DFT results

rev-vdW-DF2 gives oxygen adatom on oxygen-precovered molybdenum (110) (6.8 × 10¹⁴ preadsorbed atoms/cm²) (1.75 nm² cell) a net atoms-in-molecules (AIM) charge of the adsorbate of -1.07 e, a work function shift upon adsorption of 0.01 eV and a maximum harmonic vibrational wavenumber of the adsorbate of 480 cm^-1.
rev-vdW-DF2 gives cyclo-CCCHCHCHCH_ads at the Ru(10$\bar{1}$1) surface a net atoms-in-molecules (AIM) charge of the adsorbate of -0.76 e, an adsorption-induced work function shift Δφ for a surface area of 0.93 nm² per adsorbate of -0.63 eV and a maximum harmonic vibrational wavenumber of the adsorbate of 3071 cm^-1.